Simulation summary

With rev-vdW-DF2//r2SCAN+rVV10, we obtain for the etch reaction LiF(s) + Hhfac(g) → Li(hfac)(g) + HF(g) of crystalline LiF in Fm-3m (remark: only r2SCAN+rVV10 has a lab check's verdict) an overall reaction energy per atom removed of 1.72 eV.
With r2SCAN+rVV10, we obtain for the etch reaction 1/2 Al2O3(s) + 3 CF3COOH(g) → Al(CF3COO)3(g) + 1.5 H2O(g) of crystalline Al2O3 in R-3c an overall reaction energy per atom removed of 0.83 eV.
Calculations on the etch reaction AlF3(s) + 3 C2H6(g) → Al(C2H5)3(g) + 3 HF(g) of crystalline AlF3 in R-3c with HSE06-D3(BJ)//r2SCAN+rVV10 (remark: only r2SCAN+rVV10 has a lab check's verdict) yield an overall reaction energy per atom removed of 9.01 eV.
Calculations on the reaction Sn* + 4 F* + 4 Hacac(g) → Sn vacancy + Sn(acac)4(g) + 4 HF(g) at a top Sn atom (originally bonded to 5 O and 1 F) on rutile-structured SnO2(110) after surface fluorination to 9.3 F/nm² (1.29 nm² cell) with r2SCAN+rVV10 (remark: this method missed its lab check on which materials etch; sensitive to the slab's thickness) yield an overall reaction energy per atom removed of 6.19 eV.
With rev-vdW-DF2//r2SCAN+rVV10, we obtain for the reaction La* + 3 F* + 3 HCl(g) → La vacancy + LaCl3(g) + 3 HF(g) at a top La atom (originally bonded to 9 F) on LaF3(0001) surface (1.33 nm² cell) (remark: r2SCAN+rVV10 missed its lab check on which materials etch) an overall reaction energy per atom removed of 5.66 eV.
Calculations on the reaction Zr* + 4 F* + 4 HNMe2(g) → Zr vacancy + Zr(NMe2)4(g) + 4 HF(g) at a top Zr atom (originally bonded to already come out onto the surface, 6.4 Å from its site, and has 6 F) on fluorine-terminated m-ZrO2(-111) with a F surface density of 18.0 nm⁻² (in a rebuilt form of the surface, 1.33 nm² cell) with r2SCAN+rVV10 (remark: this method missed its lab check on which materials etch; the surface has many rebuilt forms, and lower ones may exist; the surface is metastable, as it has a lower form) yield an overall reaction energy per atom removed of 7.45 eV.
With r2SCAN+rVV10, we obtain for the reaction Cu* + CH3COOH(g) → Cu(CH3COO)(g) + 0.5 H2(g) at the added Cu atom (originally bonded to 3 Cu) on adatom-bearing Cu(111) (1.37 nm² cell) (remark: not checked against measurements) an overall reaction energy per atom removed of 2.24 eV.
With rev-vdW-DF2//r2SCAN+rVV10, we obtain for the reaction Pb* + 2 F* + CH3OH(g) → Pb vacancy + PbF(OCH3)(g) + HF(g) at a top Pb atom (originally bonded to 7 F) on β-PbF2(111) (1.35 nm² cell) (remark: r2SCAN+rVV10 missed its lab check on which materials etch; the vacancy's form may be peculiar to r2SCAN+rVV10) an overall reaction energy per atom removed of 3.71 eV.
With rev-vdW-DF2//r2SCAN+rVV10, we obtain for the etch reaction YF3(s) + 3 Hhfac(g) → Y(hfac)3(g) + 3 HF(g) of bulk YF3 in Pnma (remark: only r2SCAN+rVV10 has a lab check's verdict) an overall reaction energy per atom removed of 2.56 eV.
With RPBE//r2SCAN+rVV10, we obtain for the reaction Ga* + 3 F* + 2 SiI4(g) → Ga vacancy + GaFI2(g) + 2 SiFI3(g) at a top Ga atom (originally bonded to 5 F) on GaF3(01-12) at its fivefold site (2.01 nm² cell) (remark: r2SCAN+rVV10 missed its lab check on which materials etch) an overall reaction energy per atom removed of 0.13 eV.
Calculations on the etch reaction ZnCl2(s) + 2 CH3OH(g) → Zn(OCH3)2(g) + 2 HCl(g) of bulk ZnCl2 in Pna21 with HSE06-D3(BJ)//r2SCAN+rVV10 (remark: only r2SCAN+rVV10 has a lab check's verdict) yield an overall reaction energy per atom removed of 3.84 eV.
Calculations on the reaction Co* + 2 HCOOH(g) → Co vacancy holding 2 H + Co(HCOO)2(g) at a top Co atom (originally bonded to 5 O) on bare CoO(100) (1.42 nm² cell) with HSE06-D3(BJ)//r2SCAN+rVV10 (remark: r2SCAN+rVV10 missed its lab check on which materials etch; a structure isn't fully relaxed) yield an overall reaction energy per atom removed of 0.70 eV.